Simulation summary

We ran DFT (r2SCAN) on Hf2MnNi9 [P4/mmm] and found that its avg. Bader charge (Hf) is 1.59 e, its avg. Bader charge (Mn) is 0.70 e and its avg. Bader charge (Ni) is -0.43 e.